YSc2In3N6 (P3m1) / GGA-PBEsol / hole effective mass mh* harmonically averaged over directions 0.408 m0
KAgTe (P4/nmm) / SCAN / hole effective mass mh* harmonically averaged over directions 0.376 m0
Zn5Se3Te2 (Imm2) / GGA-PBEsol / hole effective mass mh* harmonically averaged over directions 0.375 m0
InGaSe2, sheet / r²SCAN / hole effective mass mh* harmonically averaged over directions 3.034 m0
BaPbTi2O6 (Pmm2), +3% biaxial strain in the (001) plane, other dimensions held / GGA-PBEsol / hole effective mass mh* harmonically averaged over directions 1.067 m0 / strain-induced change in total energy 23.11 meV per atom / mean in-plane stress σ∥ (positive = tensile) 9.330 GPa
GaPO4 (Pnma), on the lattice of InPO4 / LDA (remark: doubtful) / hole effective mass mh* harmonically averaged over directions 2.365 m0
InAl3N4 (P3m1) / r2SCAN+D3(BJ)-ATM / hole effective mass mh* harmonically averaged over directions 0.762 m0
hexagonal diamond Si / r²SCAN / hole effective mass mh* harmonically averaged over directions 0.264 m0; vs experiment: Si (Fd-3m): hole mass = 0.5 m_e (single effective mass)
Hf3N2O3 (Cmcm), at 8 GPa / GGA-PBE / hole effective mass mh* harmonically averaged over directions 0.991 m0
GeC3O8 (C2), +3% biaxial strain in the (001) plane / optB88-vdW / hole effective mass mh* harmonically averaged over directions 2.035 m0
BiAsSe2Te (R3m) / LDA / hole effective mass mh* harmonically averaged over directions 0.113 m0
MgCd3S2Se2 (Amm2), +2.4% biaxial strain in the (010) plane / GGA-PBEsol / hole effective mass mh* harmonically averaged over directions 0.277 m0 / strain-induced change in total energy 7.373 meV per atom / mean in-plane stress σ∥ (positive = tensile) 2.017 GPa
ZrPtS4 (C2/m) / r²SCAN (remark: doubtful) / hole effective mass mh* harmonically averaged over directions 1.126 m0
Cu2InAlO4 (C2/m), +1% biaxial strain in the (010) plane / GGA-PBEsol (remark: doubtful) / hole effective mass mh* harmonically averaged over directions 3.211 m0
Cd2ZnCl6 (P-3m1), +3% uniaxial strain along [11-20] / PBE+D4 (remark: doubtful) / hole effective mass mh* harmonically averaged over directions 1.377 m0
InGaP2 (P-4m2) / r²SCAN / hole effective mass mh* harmonically averaged over directions 0.206 m0 / Hill-averaged shear modulus GH 43.13 GPa / E_Hill 109.3 GPa / second-order elastic constant C11 144.2 GPa / second-order elastic constant C12 31.14 GPa
Rb4GeS4 (P-43m), -4.5% biaxial strain in the (001) plane, other dimensions held / GGA-PBEsol (remark: doubtful) / hole effective mass mh* harmonically averaged over directions 4.517 m0
PbPtHfO4 (I4mm) / GGA-PBE / hole effective mass mh* harmonically averaged over directions 0.522 m0
YScAl4N6 (Cm) / GGA-PBEsol / hole effective mass mh* harmonically averaged over directions 1.482 m0
LuTaO4 (I41/amd) / r2SCAN+rVV10 / hole effective mass mh* harmonically averaged over directions 1.481 m0
Cd2Al3GaS8 (C2), +1.5% biaxial strain in the (010) plane / r²SCAN (remark: doubtful) / hole effective mass mh* harmonically averaged over directions 1.084 m0
InGa7Se7S (P3m1) / LDA / hole effective mass mh* harmonically averaged over directions 0.244 m0
TiO2(B) (C2/m), +1% uniaxial strain along [010] / GGA-PBE (remark: doubtful) / hole effective mass mh* harmonically averaged over directions 3.784 m0; vs experiment: unstrained TiO2 (anatase, I41/amd): hole mass = 0.8 m_e (298 K)
InAl5N6 (Cm), -1.5% uniaxial strain along [100] / PBEsol+D3(BJ) / hole effective mass mh* harmonically averaged over directions 0.884 m0
TiWO5 (Pmc21) / GGA-PBE (remark: doubtful) / hole effective mass mh* harmonically averaged over directions 3.918 m0
Na2NbBiO6 (R3) / LDA (remark: doubtful) / hole effective mass mh* harmonically averaged over directions 2.959 m0
MgCdZn8Se10 (P3m1), -1.5% biaxial strain in the (10-10) plane / r²SCAN / hole effective mass mh* harmonically averaged over directions 0.510 m0 / strain-induced change in total energy 3.900 meV per atom / mean in-plane stress σ∥ (positive = tensile) -1.671 GPa
In2GeSiO7 (Cm) / r²SCAN (remark: doubtful) / hole effective mass mh* harmonically averaged over directions 2.485 m0
GeSn2N4 (P21/m) / AM05 (remark: doubtful) / hole effective mass mh* harmonically averaged over directions 4.261 m0
In2GaAlN4 (P3m1), -1% biaxial strain in the (0001) plane / GGA-PBEsol / hole effective mass mh* harmonically averaged over directions 0.265 m0 / strain-induced change in total energy 2.571 meV per atom / mean in-plane stress σ∥ (positive = tensile) -3.124 GPa
Hg2Zn3S4Se (Imm2) / mBJ / hole effective mass mh* harmonically averaged over directions 0.523 m0
HfO2 (Pca21), +1% uniaxial strain along [100] / GGA-PBE / hole effective mass mh* harmonically averaged over directions 1.957 m0 / strain-induced change in total energy 0.895 meV per atom / uniaxial normal stress (compression negative) 2.768 GPa